First-principles data

## Au2SnTe3 (space group Imm2, #44)
r2SCAN+rVV10 results
reflectivity at 450 nm: 36 %
reflectivity at 550 nm: 34 %
reflectivity at 633 nm: 34 %
reflectivity at 650 nm: 34 %

## CuAgGa2 (space group R3m, #160)
DFT (r2SCAN) results
reflectivity at 450 nm: 74 %
reflectivity at 550 nm: 76 %
reflectivity at 633 nm: 76 %
reflectivity at 650 nm: 76 %

## GdCu2In (space group Fm-3m, #225)
DFT (r2SCAN) results
reflectivity at 450 nm: 35 %
reflectivity at 550 nm: 60 %
reflectivity at 633 nm: 63 %
reflectivity at 650 nm: 62 %

## SrZnP2 (space group Pnma)
DFT (r2SCAN) results
reflectivity at 450 nm: 34 %
reflectivity at 550 nm: 32 %
reflectivity at 633 nm: 31 %
reflectivity at 650 nm: 30 %

## HfGaAl (space group Imma, #74)
DFT (r2SCAN) results
reflectivity at 450 nm: 56 %
reflectivity at 550 nm: 59 %
reflectivity at 633 nm: 59 %
reflectivity at 650 nm: 59 %

## Pd7AuSb2 (space group I4/mmm, #139)
DFT (r2SCAN) results
reflectivity at 450 nm: 51 %
reflectivity at 550 nm: 57 %
reflectivity at 633 nm: 60 %
reflectivity at 650 nm: 60 %

## SrMgAgZn2 (space group Imm2)
DFT (r2SCAN) results
reflectivity at 450 nm: 64 %
reflectivity at 550 nm: 73 %
reflectivity at 633 nm: 85 %
reflectivity at 650 nm: 85 %

## Pd4Ag4Au5 (space group I4/m)
DFT (r2SCAN) results
reflectivity at 450 nm: 55 %
reflectivity at 550 nm: 61 %
reflectivity at 633 nm: 65 %
reflectivity at 650 nm: 65 %